First-principles data

With RPBE, we obtain for tantalum in Im-3m (relaxed [111] tensile loading at a fixed hydrostatic pressure of 4 GPa, with the pressurized crystal as the stress and strain reference) (remark: not checked against measurements; in r2SCAN an instability sets in before the peak) an ideal tensile strength (first maximum of the true stress) of 29.3 GPa and an engineering strain at the peak of the tensile stress–strain curve of 35 %.
Calculations on an ordered alloy with B on 1 of 6 Al sites in AlN in P63mc (wurtzite structure, neutral Al5BN6 cell of symmetry P31m, in tension along [0001], other stresses relaxed) with GGA-PBEsol (remark: not checked against measurements; earlier instabilities weren't tested) yield an ideal tensile strength (first maximum of the true stress) of 30.7 GPa, an engineering strain at the peak of the tensile stress–strain curve of 10 % and a solute-induced relative change in the host's ideal strength in tension of -25.3 %.
Calculations on molybdenum phosphide in P-6m2 (WC-type, uniaxial tension along [2-1-10], other stress components relaxed) with RPBE (remark: the same calculation in r2SCAN missed its lab check) yield an ideal tensile strength (first maximum of the true stress) of 21.1 GPa.
With r²SCAN, we obtain for the Σ7 (321)[-111] symmetric tilt grain boundary in bcc W (uniaxial tensile strain along the GB normal, no Poisson contraction, 0 K, 60-site bicrystal, narrowest width 5.5 Å, GB separation 13 Å, cutoff energy 450 eV) (remark: not checked against measurements; usually a few % past an instability) a σ_ideal (peak normal tensile stress) of 33.0 GPa.
With rev-vdW-DF2, we obtain for molybdenum disulfide in P63/mmc (polytype 2H, tensile axis [2-1-10], other σij = 0) (remark: the same calculation in r2SCAN+rVV10 missed its lab check; the structure may change to another form before the highest stress) an ideal tensile strength (first maximum of the true stress) of 16.6 GPa.
With RPBE, we obtain for an ordered substitutional alloy with In occupying 1/4 of the Ga sites in gallium nitride in P63mc (wurtzite, charge-neutral Ga3InN4 supercell, space group P3m1, In occupying entire (0001) planes, uniaxial tension along [0001], other stress components relaxed) (remark: not checked against measurements; earlier instabilities weren't tested) an ideal tensile strength (first maximum of the true stress) of 24.2 GPa, an engineering strain at the peak of the tensile stress–strain curve of 13.2 % and a solute-induced relative change in the host's ideal strength in tension of -7.4 %.
With GGA-PBEsol, we obtain for InAs in F-43m (in tension along [100], other stresses relaxed) (remark: the same calculation in r2SCAN missed its lab check) an ideal tensile strength (first maximum of the true stress) of 13.3 GPa.
With r²SCAN, we obtain for iridium in Fm-3m (tensile axis [111], superimposed isotropic tension held at 2 GPa, remaining stresses relaxed, with the hydrostatically expanded crystal as the stress and strain reference) (remark: not checked against measurements; in r2SCAN an instability sets in before the peak) an ideal tensile strength (first maximum of the true stress) of 48.6 GPa and an engineering strain at the peak of the tensile stress–strain curve of 17.5 %.